crystal, space group, case, theory, remark, ionization energy [eV]
SeTeW, "Pnma, no. 62", "atomically thin sheet, 1 layer", PBE+D3(BJ), -, 4.8
ordered PbTe0.5S0.5, "R-3m, no. 166", "(11-20) face, 8.9 Å film", LDA, -, 5.0
LiInO2, I41/amd, "(100) surface, 10.8 Å film", HSE06@PBE, -, 6.6
strontium zinc nitride SrZn2N2, "P-3m1, no. 164", "(11-20) face, 3.6 Å film", r²SCAN, -, 3.1
yttrium niobium oxide YNbO4, "P2/c, no. 13", "(001) face, 8.0 Å film", LDA, -, 7.5
BiSbSe2Te, "R3m, no. 160", "atomically thin sheet, 1 layer", HSE, doubtful, 6.0
TlSbPBr, R3m, "(11-20) surface, 6.0 Å film", GGA-PBE, -, 4.9
diamond cubic Si, -, "(110) face, 3.8 Å film, hydrogen-capped", GGA-PBE, -, 5.1
zirconium tin sulfide ZrSn2S6, "C2/m, no. 12", "atomically thin sheet, 1 layer", LDA, -, 6.8
GeTe, -, "(11-20) thin film, about 13 Å thick, with Cd for the outermost Ge", LDA, -, 4.9
hafnium titanium sulfide Hf2TiS6, "C2/m, no. 12", "atomically thin sheet, 2 layers", PBE+D3(BJ), -, 6.1
SnSi2CGe2, Imm2, "(100) surface, 3.6 Å film", GGA-PBEsol, -, 4.8